First-principles data

[LAK with a full core hole on r²SCAN geometries] amorphous InZnO_x (In/Zn = 5/1), O atom (neighbours Zn at 1.95 Å (which has 4 O), In at 2.14 Å (6 O), In at 2.15 Å (5 O), In at 2.47 Å (6 O)), defect-free, quenched sample 1, 1 eV broadening, energy scale calibrated to ZnO's measured peak (remark: not checked against measurements; a learned potential made the glass): peak cross-section of the O K-edge absorption (1st of 3 peaks) = 1.01 Mb, peak cross-section of the O K-edge absorption (2nd of 3 peaks) = 0.62 Mb, peak cross-section of the O K-edge absorption (3rd of 3 peaks) = 0.44 Mb
[LAK with a full core hole on r²SCAN geometries] InGaZnO₄ (amorphous, low density, 5.53 g/cm³), O atom (neighbours Ga at 1.90 Å (which has 4 O), Ga at 1.94 Å (5 O), Zn at 2.12 Å (5 O), In at 2.17 Å (6 O)), defect-free, quenched sample 5, 1 eV broadening, energy scale calibrated to ZnO's measured peak (remark: not checked against measurements; a learned potential made the glass): peak cross-section of the O K-edge absorption (1st of 2 peaks) = 1.18 Mb, peak cross-section of the O K-edge absorption (2nd of 2 peaks) = 0.55 Mb
[r²SCAN with a full core hole] amorphous In-Ga oxide (In:Ga = 1:5), O atom (neighbours Ga at 1.95 Å (which has 5 O), In at 2.08 Å (5 O), In at 2.09 Å (6 O), Ga at 2.27 Å (5 O)), defect-free, quenched sample 1, 1 eV broadening, energy scale calibrated to ZnO's measured peak (remark: not checked against measurements; a learned potential made the glass): peak cross-section of the O K-edge absorption (1st of 3 peaks) = 1.05 Mb, peak cross-section of the O K-edge absorption (2nd of 3 peaks) = 0.85 Mb, peak cross-section of the O K-edge absorption (3rd of 3 peaks) = 0.63 Mb
[r²SCAN with a full core hole] amorphous Ga-Zn oxide (Ga:Zn = 1:5), O atom (neighbours Zn at 1.95 Å (which has 3 O), Zn at 1.97 Å (4 O), Zn at 2.02 Å (4 O), Zn at 2.02 Å (4 O); 2.99 Å from the defect) at an O vacancy (charge 0; the missing O was bonded to 2 Ga and 1 Zn; nearest metals Ga at 1.5 Å, Ga at 1.5 Å, Zn at 2.1 Å, Zn at 3.0 Å and Zn at 3.4 Å), 1 eV broadening, energy scale calibrated to ZnO's measured peak (remark: not checked against measurements; a learned potential made the glass): peak cross-section of the O K-edge absorption (1st of 3 peaks) = 0.97 Mb, peak cross-section of the O K-edge absorption (2nd of 3 peaks) = 0.86 Mb, peak cross-section of the O K-edge absorption (3rd of 3 peaks) = 0.50 Mb
[r²SCAN with half a core hole] amorphous InGaO_x (In/Ga = 1/1), O atom (neighbours Ga at 1.90 Å (which has 5 O), Ga at 2.00 Å (5 O), In at 2.08 Å (6 O), In at 2.20 Å (6 O)), defect-free, quenched sample 6, 1 eV broadening, energy scale calibrated to ZnO's measured peak (remark: not checked against measurements; a learned potential made the glass): peak cross-section of the O K-edge absorption (1st of 2 peaks) = 1.46 Mb, peak cross-section of the O K-edge absorption (2nd of 2 peaks) = 0.83 Mb
[r²SCAN with a full core hole] amorphous In-Ga-Zn oxide (In:Ga:Zn = 1:4:1), O atom (neighbours Ga at 1.91 Å (which has 6 O), Zn at 1.99 Å (5 O), In at 2.10 Å (6 O)), defect-free, quenched sample 4, 1 eV broadening, energy scale calibrated to ZnO's measured peak (remark: not checked against measurements; a learned potential made the glass): peak cross-section of the O K-edge absorption (1st of 3 peaks) = 0.89 Mb, peak cross-section of the O K-edge absorption (2nd of 3 peaks) = 0.85 Mb, peak cross-section of the O K-edge absorption (3rd of 3 peaks) = 0.76 Mb